Calculated properties

With RPBE, we obtain for monoclinic YInSc$_3$AlN$_6$ (space group Cm) (remark: doubtful: it includes the strain energy of another functional's geometry) an energy of mixing from Y2Sc3AlN6 and In2Sc3AlN6 in the Cm structure of -5.431 meV/atom.